Simulation summary

compound & space group & case & functional & remark & result \\
\hline
tetragonal ZrCo$_2$Si$_2$ & I4/mmm, tetragonal & - & LAK & not checked against measurements & (ρ₀λ)_a, constant mean free path 17.2 ×10⁻¹⁶ Ω m²; (ρ₀λ)_c, constant mean free path 9.19 ×10⁻¹⁶ Ω m²; orientation-averaged ρ₀λ figure of merit in the constant-mean-free-path approximation 13.3 ×10⁻¹⁶ Ω m² \\
product complex of the gas-phase ligand exchange Mo(N(CH3)2)4 + BH3 → MoH(N(CH3)2)3 + BH2N(CH3)2 & - & singlet & ωB97X-V & - & d(B–N) for the bond formed by the reaction 1.59 Å; MBO of the B–N bond that forms in the reaction 0.73 \\
hydrogenated amorphous silicon, with 10% H (modelled as H12Si108) & - & one Ar atom, at one cell's lowest site, centred 2.57 Å from the nearest atom of the undisturbed glass, closest contact Ar to H 2.65 Å, at rest & r²SCAN+rVV10 & a learned potential made the glass & Bader charge on Ar -0.03 e; max. glass-atom displacement 0.09 Å; distortion energy of the glass matrix 0.01 eV \\
amorphous Al$_2$O$_3$ film on amorphous Si$_3$N$_4$ & - & N atom (bonded to 3 Si at 1.67 to 1.74 Å; 5.7 Å into the amorphous Si3N4 from the interface) in a stack & HSE06 & one small model of the interface & ground-state intrinsic atomic orbital (IAO) charge on the nitrogen atom -1.13 e \\
CH$_2$C(O)CHC(CH$_2$)O on O/Ru(0001) at an O precoverage of 3.9 atoms/nm² & - & 1.02 nm² cell & RPBE//rev-vdW-DF2 & the same calculation in rev-vdW-DF2 missed its lab check on clean surfaces & formation energy relative to CH$_4$(g), H$_2$O(g) and H$_2$(g) 6.90 eV; change in adsorption energy relative to the clean surface (positive = weaker binding) 0.58 eV \\
AlI$_3$/θ-CuAl$_2$(001) (Al-terminated) & - & - & RPBE//rev-vdW-DF2 & the same calculation in rev-vdW-DF2 missed its lab check; some starts fell apart, so it may be short-lived & energy of adsorption (negative = exothermic) -1.30 eV; formation energy relative to Al(s), HI(g) and H$_2$(g) -3.97 eV \\
Mo (110), bare & - & MoCl5 adsorbed on a full inhibitor layer of tris(dimethylamino)(methyl)silane (bound by SiMe(NMe2)3 → SiC5H15N2* + C2H6N*; 1.3 per nm²), 1.54 nm² cell, gas at 10 Pa & transition-state theory on optB88-vdW//r²SCAN+rVV10 & not checked against measurements; the adsorbed precursor is ionized, so this holds only at about one per cell; with estimated vibrations & log10 of the equilibrium site occupancy (fraction of sites) by the intact molecule at 400 °C, neglecting reactions 0.0 \\
bare (110)-oriented tungsten surface & - & ordered monolayer of the thiol C12H23F3S (R-SH → RS* + ½ H2, R = 12,12,12-trifluorododecyl), 4.04 molecules per nm², 2 per cell & BEEF-vdW on rev-vdW-DF2 geometries & this kind of calculation missed its lab check; such changes were mostly too negative & WF shift vs. uncoated substrate -0.87 eV \\
low-density amorphous InGaZnO$_4$ (4.75 g/cm³) & - & O atom (bonded to 2 In and 1 Zn at 1.90 to 2.11 Å), defect-free, quenched sample 1 & r²SCAN with semicore states & such values missed their lab check; a learned potential made the glass & ¹⁷O quadrupole coupling constant (C_Q) 5.36 MHz \\
cubic rhodium aluminide (RhAl) & Pm$\bar{3}$m, cubic & [001](110) slip, under 3% tensile strain along the plane's normal, counting the work against that constant stress & PBEsol on r²SCAN geometries & not checked against measurements & unstable SFE with out-of-plane relaxation only 1195 mJ/m² \\
a-InGaZnO (In:Ga:Zn = 1:3:6) & - & O atom (bonded to 2 In, 1 Ga and 1 Zn at 1.95 to 2.27 Å), defect-free, quenched sample 2 & HSE06 on r²SCAN geometries & such values missed their lab check; a learned potential made the glass & ¹⁷O quadrupole coupling constant (C_Q) 2.36 MHz \\
layered hexagonal (held flat) GaN with La on 8.33% of the cation sites & - & clamped to the wurtzite phase's (0001) plane at +2% biaxial strain, one quasi-random Ga44La4N48 cell & r²SCAN+rVV10 & - & effective CN of Ga 3.3; mean interatomic distance from Ga to its bonded neighbors 1.905 Å; effective CN of La 4.1; mean interatomic distance from La to its bonded neighbors 2.308 Å; effective CN of N 3.1; mean interatomic distance from N to its bonded neighbors 1.904 Å \\
a-InZnO (In:Zn = 1:3) & - & In atom (bonded to 5 O; 3.18 Å from the defect) at an O vacancy holding two H (charge 0; as two H on metals; the missing O was bonded to 1 In and 3 Zn; nearest metals Zn at 1.9 Å, Zn at 2.1 Å, Zn at 2.2 Å, In at 2.3 Å and Zn at 3.0 Å) & r2SCAN & such values missed their lab check, which had only other elements; a learned potential made the glass & C_Q(¹¹⁵In) 287 MHz; η (EFG) 0.45 \\
cubic BaPtP & P2$_1$3, cubic & r2SCAN structure & r²SCAN + spin-orbit coupling + Boltzmann transport with a constant mean free path & not checked against measurements & orbital contribution to the transverse MR ratio (3-axis avg., B·λ = 100 T·nm) 2.1 %; orbital contribution to the transverse MR ratio (3-axis avg., B·λ = 1000 T·nm) 110 %; ordinary (orbital) longitudinal magnetoresistance averaged over three axes at a field–mean-free-path product of 100 T nm 0.41 %; ordinary (orbital) longitudinal magnetoresistance averaged over three axes at a field–mean-free-path product of 1000 T nm 6.3 % \\
gaseous Co(iPr-amd)⁺ & - & quartet, cation of: (N,N'-diisopropylacetamidinato)cobalt & ωB97X-D3(BJ) & - & vibrational zero-point energy 6.688 eV \\
gallium mononitride (GaN) & - & lithium replacing gallium, charge -1, spin 1/2, about C3v symmetry, nucleus: Ga with 4 N at 1.88 to 1.97 Å, 3.87 Å from the atom with the most spin, mean of 6 alike & r²SCAN on HSE06 geometries & - & ⁶⁹Ga nuclear quadrupole coupling eQV_zz/h -20.5 MHz; Voronoi atomic spin population ρ -0.001 electrons \\